[PBEsol] HfZrGa6 (I4mm), (112) surface: specific surface energy = 1.4 J/m2
[r2SCAN+rVV10] monoclinic Ga2 Rb1 Te3 Tl1 (C2/m, monoclinic), (110) surface plane: specific surface energy = 0.4 J/m2
[r2SCAN] trigonal In1 N1 O1 Zn1 (P3m1, trigonal), (11-20) surface plane: specific surface energy = 1.2 J/m2
[r2SCAN+rVV10] stibnite-type bismuth(III) sulfide, (100) surface plane: specific surface energy = 0.3 J/m2
[r2SCAN+rVV10] SnGeSeS (R3m), (01-15) surface: specific surface energy = 0.4 J/m2
[r2SCAN] tetragonal Al2 Hg1 P4 Sn1 (I-4, tetragonal), (211) surface plane: specific surface energy = 0.8 J/m2
[r2SCAN] trigonal Al3 H2 O6 Pd1 (P-3m1, trigonal), (10-12) surface plane: specific surface energy = 1.1 J/m2
[r2SCAN] Rh2PdIn3Ge4 (I4/mmm), (101) surface: specific surface energy = 1.0 J/m2
[r2SCAN+rVV10] monoclinic Al1 F6 N1 O1 Zn1 (C2/m, monoclinic), (001) surface plane: specific surface energy = 0.5 J/m2
[r2SCAN] cubic N1 Pt2 Ti1 Zr3 (Fd-3m, cubic), (210) surface plane: specific surface energy = 2.3 J/m2
[r2SCAN+rVV10] tetragonal Bi1 Br1 Nd1 (P4/nmm, tetragonal), (101) surface plane: specific surface energy = 0.4 J/m2
[r2SCAN] TlCu3In6SiTe13 (P1), (010) surface: specific surface energy = 0.3 J/m2
[r2SCAN+rVV10] Li4CuAgSb2 (P-4m2), (101) surface (remark: may be polar): specific surface energy = 0.7 J/m2
[r2SCAN+rVV10] NaLi2Ga9Sn3P12 (P3m1), (11-20) surface: specific surface energy = 1.1 J/m2
[r2SCAN] hexagonal Ge1 Mg1 N4 Ti4 (P63/mmc, hexagonal), (10-17) surface plane: specific surface energy = 2.1 J/m2
[r2SCAN] tetragonal Cu1 Hf1 Nb2 (P4/nmm, tetragonal), (110) surface plane: specific surface energy = 2.0 J/m2
[r2SCAN] monoclinic B5 Th1 Y1 (P21/c, monoclinic), (11-1) surface plane: specific surface energy = 1.5 J/m2
[r2SCAN] tetragonal Sb1 Sc1 Te1 (P4/nmm, tetragonal), (101) surface plane: specific surface energy = 0.4 J/m2
[r2SCAN+rVV10] C49 titanium disilicide, (150) surface plane: specific surface energy = 2.0 J/m2
[r2SCAN] tetragonal Co4 O12 Si3 (I-42d, tetragonal), (102) surface plane, spin-unpolarized: specific surface energy = 1.8 J/m2
[r2SCAN] hexagonal Au1 Be2 (P63/mmc, hexagonal), (10-10) surface plane: specific surface energy = 1.6 J/m2
[r2SCAN] orthorhombic In1 Te6 Y3 (Cmc21, orthorhombic), (131) surface plane: specific surface energy = 0.4 J/m2
[r2SCAN] cubic Ba2 C3 (I-43d, cubic), (111) surface plane: specific surface energy = 0.6 J/m2
[r2SCAN] tetragonal As1 Cs1 In2 Sb1 (I4mm, tetragonal), (105) surface plane: specific surface energy = 0.2 J/m2